## Si dangling-bond site (backing atoms Si, Si, O) with incorporated sulfur in the vicinity of the interface of HfO2 with (001)-oriented Si, 0.5 Å into the silicon from its upper (001) interface with HfO2 (interface 1)
HSE06 results
remark: one site in one model; the passivant also bonds to other atoms; this method missed its lab check
isotropic S-33 hyperfine coupling of the atom with the most spin (charge state 0): 21.9 MHz